First-principles data

We ran r2SCAN+rVV10 on Mg2InAlTe4 [I-42m] and found that its volumetric mass density is 4.55 g/cm3 and its atomization energy per atom is 3.15 eV/atom. We ran r2SCAN+rVV10 on RbB2F7 [C2] and found that its volumetric mass density is 2.98 g/cm3, its E_hull (compound itself excluded from the hull) is 19 meV atom⁻¹ and its atomization energy per atom is 5.12 eV/atom.